DFT results

formula	theory	remark	result
GaSb(110) [F-43m] deposited on ScAlO3(001) [Pnma]	r2SCAN+rVV10	-	work of separation per unit area 0.64 J/m^2; closest atomic contact across the interface 1.91 angstrom; interface dipole barrier 0.60 eV
Pt(111)/orthorhombic perovskite-structured NaTaO3(120) stack	r2SCAN+rVV10	this method failed a lab check: a work of adhesion's change between two substrates	interface separation energy 0.88 J/m^2; W_adh (upper limit 2 × metal surface energy) 0.88 J/m^2; Young contact angle θ_Y 125 °
Al(100) [Fm-3m] deposited on MgO(100) [Fm-3m]	r2SCAN+rVV10	this method failed a lab check: work of separation	work of separation per unit area 0.55 J/m^2
Cm B4C(010) on F-43m ScPtSb(110)	r2SCAN+rVV10	-	work of separation per unit area 2.65 J/m^2; closest atomic contact across the interface 2.12 angstrom; interface dipole barrier 0.32 eV
Fd-3m Ti2C(111) on P63/mmc Hf(0001)	r2SCAN+rVV10	-	work of separation per unit area 5.22 J/m^2; closest atomic contact across the interface 2.24 angstrom; ΔΦ (Ti2C relative to Hf) 0.19 eV
ZrH2(101) [I4/mmm] deposited on NiTe2(0001) [P-3m1]	r2SCAN+rVV10	-	work of separation per unit area 1.30 J/m^2; closest atomic contact across the interface 2.74 angstrom; ΔΦ (ZrH2 relative to NiTe2) -0.79 eV
MoS2(0001) [R3m] deposited on SnSe(100) [Pnma]	r2SCAN+rVV10	-	work of separation per unit area 0.36 J/m^2; closest atomic contact across the interface 3.39 angstrom; interface dipole barrier 0.21 eV
GeTe(11-20) [R3m] deposited on MgGeAs2(001) [I-42d]	r2SCAN+rVV10	-	work of separation per unit area 0.89 J/m^2; closest atomic contact across the interface 2.48 angstrom; interface dipole barrier 0.00 eV